DFT results

compound & space group & case & method & remark & result \\
\hline
monoclinic hafnium dioxide & No. 14 & tin–aluminum complex (Sn_Hf–Al_Hf), charge 0, spin 1/2, about C1 symmetry, nucleus: O with 1 Al at 1.93 Å and 2 Hf at 2.02 to 2.04 Å, 2.63 Å from the atom with the most spin & DD-PBE0 on HSE06 geometries & a lower, rearranged state exists & ¹⁷O isotropic hyperfine coupling constant -3.22 MHz; A_dip(¹⁷O) (A∥ = A_iso + 2A_dip) -5.39 MHz; ¹⁷O quadrupole coupling constant -0.57 MHz; spin density integrated over the atom's Voronoi cell 0.028 electrons \\
alpha-Al2O3 & R-3c & Zn on Al's site next to interstitial Cu, charge +1, spin 1/2, about C1 symmetry, nucleus: O with 3 Al at 1.86 to 2.07 Å, 1 Cu at 1.95 Å and 1 Zn at 2.13 Å, 1.95 Å from the atom with the most spin & DD-PBE0 on HSE06 geometries & - & ¹⁷O isotropic hyperfine coupling constant -35.4 MHz; A_dip(¹⁷O) (A∥ = A_iso + 2A_dip) -14.0 MHz; spin density integrated over the atom's Voronoi cell 0.071 electrons \\